DFT results

r2SCAN run on LaMg2Ga6 (#191) finished: interband contribution to ε2 at 3 eV = 18, interband contribution to ε2 at 5 eV = 6.5
r2SCAN run on Sc2GaGe (#11) finished: interband contribution to ε2 at 3 eV = 12, interband contribution to ε2 at 5 eV = 12
r2SCAN run on Ba4SrNb3O12 (#229) finished: interband contribution to ε2 at 0.5 eV = 0.10, interband contribution to ε2 at 0.75 eV = 0.00, interband contribution to ε2 at 1 eV = 0.20, interband contribution to ε2 at 1.25 eV = 1.5, interband contribution to ε2 at 1.5 eV = 1.0, interband contribution to ε2 at 2 eV = 0.01
r2SCAN run on Pd6CuSe2 (#69) finished: interband contribution to ε2 at 0.5 eV = 95, interband contribution to ε2 at 0.75 eV = 54, interband contribution to ε2 at 1 eV = 41, interband contribution to ε2 at 1.25 eV = 32, interband contribution to ε2 at 1.5 eV = 24, interband contribution to ε2 at 2 eV = 19
r2SCAN run on CeCr2Al20 (#227) finished: interband contribution to ε2 at 0.5 eV = 175, interband contribution to ε2 at 0.75 eV = 111, interband contribution to ε2 at 1 eV = 81, interband contribution to ε2 at 1.25 eV = 57, interband contribution to ε2 at 1.5 eV = 44, interband contribution to ε2 at 2 eV = 30
r2SCAN+rVV10 run on Y6SiAs2Te3 (C2/m) finished: interband contribution to ε2 at 3 eV = 8.2, interband contribution to ε2 at 5 eV = 9.8
r2SCAN run on Hf2Ni2Rh4B (#139) finished: interband contribution to ε2 at 0.5 eV = 26, interband contribution to ε2 at 0.75 eV = 22, interband contribution to ε2 at 1 eV = 14, interband contribution to ε2 at 1.25 eV = 21, interband contribution to ε2 at 1.5 eV = 30, interband contribution to ε2 at 2 eV = 28
r2SCAN run on MgZr4Zn3 (#123) finished: interband contribution to ε2 at 0.5 eV = 59, interband contribution to ε2 at 0.75 eV = 38, interband contribution to ε2 at 1 eV = 28, interband contribution to ε2 at 1.25 eV = 24, interband contribution to ε2 at 1.5 eV = 23, interband contribution to ε2 at 2 eV = 27
r2SCAN run on Hf4Ru7Si6 (Im-3m) finished: interband contribution to ε2 at 0.5 eV = 43, interband contribution to ε2 at 0.75 eV = 49, interband contribution to ε2 at 1 eV = 21, interband contribution to ε2 at 1.25 eV = 18, interband contribution to ε2 at 1.5 eV = 16, interband contribution to ε2 at 2 eV = 19
r2SCAN run on Y2AlSn2 (#127) finished: interband contribution to ε2 at 3 eV = 15, interband contribution to ε2 at 5 eV = 7.1
r2SCAN+rVV10 run on Y2IrTe (R3m) finished: interband contribution to ε2 at 3 eV = 13, interband contribution to ε2 at 5 eV = 9.4
r2SCAN+rVV10 run on CaMo6Te8 (#148) finished: interband contribution to ε2 at 0.5 eV = 13, interband contribution to ε2 at 0.75 eV = 12, interband contribution to ε2 at 1 eV = 7.6, interband contribution to ε2 at 1.25 eV = 5.2, interband contribution to ε2 at 1.5 eV = 6.5, interband contribution to ε2 at 2 eV = 12
r2SCAN run on HfZr2C2 (Immm) finished: interband contribution to ε2 at 0.5 eV = 26, interband contribution to ε2 at 0.75 eV = 19, interband contribution to ε2 at 1 eV = 17, interband contribution to ε2 at 1.25 eV = 15, interband contribution to ε2 at 1.5 eV = 15, interband contribution to ε2 at 2 eV = 14
r2SCAN run on La2AgSi (#38) finished: interband contribution to ε2 at 0.5 eV = 30, interband contribution to ε2 at 0.75 eV = 39, interband contribution to ε2 at 1 eV = 30, interband contribution to ε2 at 1.25 eV = 24, interband contribution to ε2 at 1.5 eV = 22, interband contribution to ε2 at 2 eV = 18
r2SCAN run on Li4CoH6 (P4/mnc) finished: interband contribution to ε2 at 0.5 eV = 9.1, interband contribution to ε2 at 0.75 eV = 7.8, interband contribution to ε2 at 1 eV = 7.6, interband contribution to ε2 at 1.25 eV = 9.2, interband contribution to ε2 at 1.5 eV = 3.0, interband contribution to ε2 at 2 eV = 0.90
r2SCAN run on YNiGa2Al2 (#63) finished: interband contribution to ε2 at 3 eV = 19, interband contribution to ε2 at 5 eV = 7.8